Compound	System	Theory	Remark	Quadrupole coupling C_Q of ¹⁷O [MHz]
low-density amorphous InGaZnO<sub>4</sub> (4.75 g/cm³)	O atom (bonded to 4 In; 3.36 Å from the defect) at interstitial H (charge -1; as H on metal; nearest metals Zn at 1.7 Å, In at 2.2 Å, In at 2.2 Å, Ga at 2.9 Å and In at 3.3 Å)	LAK on r2SCAN geometries	such values missed their lab check; a learned potential made the glass; usually not the lowest form at this charge; includes a lasting rearrangement of the glass	3.47